DFT results

| formula | case | method | remark | 295 K resistivity of a square nanowire, 5 nm × 5 nm cross-section [uOhm cm] | 295 K resistivity of a square nanowire, 10 nm × 10 nm cross-section [uOhm cm] | 295 K resistivity of a square nanowire, 20 nm × 20 nm cross-section [uOhm cm] | 295 K resistivity of a square nanowire, 50 nm × 50 nm cross-section [uOhm cm] |
|---|---|---|---|---|---|---|---|
| C14 YOs2 | single-crystalline, specularity parameter p = 0, average over crystal orientations | PBEsol + a Boltzmann size-effect model | not checked against measurements; its bulk resistivity comes from a calculation that missed its lab check; the phonons aren't converged; the lattice has imaginary phonons at 295 K in one or more functionals; the mean free path is too short for Boltzmann transport to be reliable | 95.2 | 83.9 | 78.6 | 75.5 |